DFT results

one vanadium atom on an unsupported InSe monolayer with one selenium vacancy on the upper side, where the adatom comes to rest after approaching the upper face by r²SCAN+rVV10 => Bader effective charge of V, positive for electron loss 0.86 e, Hirshfeld spin moment of V 2.96 μB, total magnetic moment 3 μB, shortest V-Se distance 2.62 Å, shortest V-In distance 2.72 Å
one V atom on free-standing monolayer 1H-MoS2 with a 21.8° tilt boundary of pentagons and heptagons, with S-S bonds, where it lands by r²SCAN+rVV10 => Bader effective charge of V, positive for electron loss 1.22 e, Hirshfeld spin moment of V 2.04 μB, total magnetic moment 5 μB, shortest V-S distance 2.25 Å, shortest V-Mo distance 2.74 Å
additional vanadium atom in the amorphous SiO₂ matrix, defect charge +1, energetically preferred site of each cell, arithmetic mean over cells by r2SCAN (remark: a learned potential made the glass) => Bader effective charge of V, positive for electron loss 0.95 e, total magnetic moment 4 μB
V/h-BN free-standing monolayer with a pentagon-heptagon grain boundary, tilt angle 21.8°, homoelemental B-B bonds (one V atom), where the adatom comes to rest after approaching the upper face by r²SCAN+rVV10 => Bader effective charge of V, positive for electron loss 0.49 e, Hirshfeld spin moment of V 4.04 μB, total magnetic moment 5 μB, shortest V-N distance 2.24 Å, shortest V-B distance 2.51 Å
Ru [Fm3̄m, no. 225], V substituting for Ru at the (111) coherent twin boundary by r2SCAN => vanadium Bader net charge at the nearest site to the fault plane 1.18 e, nearest-neighbour distance of V at the site closest to the fault plane 2.638 Å, Q_Bader(V), far from the fault 1.16 e, V nearest-neighbour distance far from the fault plane 2.673 Å, relaxation volume far from the fault -0.3 Å3
additional vanadium atom in the amorphous Ti₄₂C₁₇N₄₁ matrix, atom relaxed after insertion at the largest voids, unweighted mean over sites by r2SCAN (remark: a learned potential made the glass) => atoms-in-molecules (AIM) charge on V in its relaxed site 1.44 e, Bader atomic volume of V in the relaxed resting position 9.8 Å3, V magmom, relaxed site 1.20 μB, nearest-neighbour distance from V at its equilibrium position 2.01 Å
Ge [Fd3̄m, no. 227], V substituting for Ge at the (111) coherent twin boundary, net charge +1 e by r²SCAN (VASP) (remark: the charge may not stay on the guest) => vanadium Bader net charge at the nearest site to the fault plane 1.0 e, minimum V–Ge separation for the site nearest the fault plane 2.470 Å, V off-site displacement (site nearest the fault plane) 0.01 Å, Q_Bader(V), far from the fault 1.0 e, minimum V–Ge distance far from the fault plane 2.468 Å, V off-site displacement (far from the fault plane) 0.00 Å
one V atom on a free-standing octahedral (1T) ZrS₂ monolayer missing one S atom from its upper face, landing site for approach from below by r²SCAN+rVV10 => Bader effective charge of V, positive for electron loss 0.83 e, shortest V-S distance 2.26 Å, shortest V-Zr distance 2.89 Å
V-for-Ta substitution in amorphous Ta₄N₅, site-averaged by r2SCAN (remark: a learned potential made the glass) => Bader effective charge of V, positive for electron loss 1.45 e, V Bader volume 9.7 Å3, V magnetic moment 1.30 μB, NN distance around V 2.00 Å
lone vanadium adatom on suspended monolayer graphene with a subnanometre pore of one missing C6 ring, its 6 rim atoms replaced by nitrogen, relaxed adsorption geometry by r²SCAN+rVV10 => Bader effective charge of V, positive for electron loss 1.32 e, Hirshfeld spin moment of V 3.10 μB, total magnetic moment 3 μB, shortest V-N distance 2.03 Å
single V atom on free-standing monolayer 1H-TaS₂ with a single Ta vacancy, relaxed adsorption geometry by rev-vdW-DF2 => Bader effective charge of V, positive for electron loss 1.37 e, Hirshfeld spin moment of V 1.04 μB, total magnetic moment 1.54 μB, shortest V-S distance 2.41 Å, shortest V-Ta distance 3.31 Å
Rh [Fm3̄m, no. 225], V substituting for Rh at an intrinsic stacking fault (ISF) on (111) by r2SCAN => vanadium Bader net charge at the nearest site to the fault plane 1.29 e, nearest-neighbour distance of V at the site closest to the fault plane 2.632 Å, Q_Bader(V), far from the fault 1.30 e, V nearest-neighbour distance far from the fault plane 2.651 Å, relaxation volume far from the fault -1.0 Å3
one V atom on a free-standing octahedral (1T) PtSe₂ monolayer missing one Se atom from its upper face, landing site for approach from below by r²SCAN+rVV10 => Bader effective charge of V, positive for electron loss 1.06 e, Hirshfeld spin moment of V 3.01 μB, total magnetic moment 3 μB, shortest V-Se distance 2.49 Å
titanium nitride (TiN) [Fm3̄m, no. 225], substitutional V on the Ti site at the maximum of the generalized stacking fault energy (GSFE) curve for 1/2[11̄0] slip on the (110) plane by r2SCAN => vanadium Bader net charge at the nearest site to the fault plane 1.50 e, nearest-neighbour distance of V at the site closest to the fault plane 1.98 Å, Q_Bader(V), far from the fault 1.58 e, V nearest-neighbour distance far from the fault plane 2.121 Å, relaxation volume far from the fault -0.8 Å3